DFT results

Compound; Space group; Method; Longest distance from Ru to its first shell of neighbours [Å]
BaSrRu2O6; Imm2; DFT-LDA; 1.970